First-principles data

amorphous SiO₂ surface with an OH density of 4.1 nm⁻², butanal adsorbed, 10 Pa gas pressure, 1.45 nm² cell / transition-state theory on rev-vdW-DF2//r²SCAN+rVV10 (remark: not checked against measurements; one patch of a glass that a learned potential made; the slab has a lower form) / log10 of the equilibrium fractional coverage of the molecular (non-dissociated) precursor state at 250 °C, ignoring its reactions -3.6